DFT results

Compound; Space group; System; Theory; EA [eV]
sodium bis(oxalato)borate (NaBC4O8); Cmcm; (101)-oriented surface, half a plane of O termination above half a plane of O, half a plane of C, half a plane of NaB, half a plane of C, half a plane of O, half a plane of O and 2 O, from the bulk band edges; r2SCAN meta-GGA; 4.05